First-principles data

Q: What does PBEsol give for orthorhombic RbKAl₂F₈ [Cmmm, No. 65]?
A: The mean electron effective mass is 0.51 m_e.

Task: estimate the PBEsol result for the (010) surface of Pt2GeSi [Pmc21] (12.2 Å film) (remark: doubtful: it includes the strain energy of another functional's geometry).
Answer: surface energy 2.03 J/m2

Q: What does TPSS give for GeCSi4 [C2221]?
A: The hole mass (harmonic mean over directions) is 0.363 m_e.

Task: estimate the AM05 result for Zn substituting for In in InGaAlSb3 [P3m1] (under +1% of biaxial strain in the (0001) plane (on the ordered crystal's own axes), 1 in 4) (remark: doubtful: it includes the strain energy of another functional's geometry).
Answer: substitution energy 0.73 eV

Q: What does LDA give for trigonal Sc₂Ge₂Se₂S₃ [P3m1, No. 156] (remark: doubtful: the cell and its end members may not have kept one structure)?
A: The energy of mixing from Sc2Ge2Se5 and Sc2Ge2S5 in the P-3m1 structure is 10.98 meV/atom.

Q: What does PBEsol give for the (100) facet of tetragonal LiAg₃ [I4/mmm, No. 139] (6.0 Å film)?
A: The mean distance to the nearest neighbour is 2.770 Å, the distance between the film's outermost nuclei is 4.097 Å and the shortest distance between two atoms is 2.728 Å.

Q: What does LDA give for the (100) facet of tetragonal SrAg₂Si₂ [I4/mmm, No. 139] (8.6 Å film)?
A: The surface energy is 1.20 J/m2.

Task: estimate the PBEsol result for the (110) surface of ZrSi2 [Cmcm] (7.1 Å film).
Answer: work function 3.15 eV
As measured, ZrSi2 (Cmcm) has a work function of 3.8 eV (298 K).